DFT results

At the r2SCAN level, Sr incorporated on the Ga sublattice in monoclinic ordered Ga0.125Al0.875N (Cm) (atomically ordered alloy) shows a distance from the Sr atom to its nearest neighbour, N (charge 0) of 2.26 Å, a displacement of the Sr atom from the lattice site (charge 0) of 0.17 Å, a distance from the Sr atom to its nearest neighbour, N (charge -1) of 2.30 Å and a displacement of the Sr atom from the lattice site (charge -1) of 0.02 Å.
At the B3LYP-D4/C-PCM level, the second transition state in the aqueous cleavage of the Si-N bond of Si(SiH3)2(NH2)-NHSiH3 (a cluster model of silicon-rich nitride) by OH⁻ (3 further explicit waters, etchant at 1 mol/L, associative path; at this point: H transfer) shows a Si-N distance (bond to the leaving group) of 1.761 Å and a magnitude of the imaginary frequency of 1020 cm-1.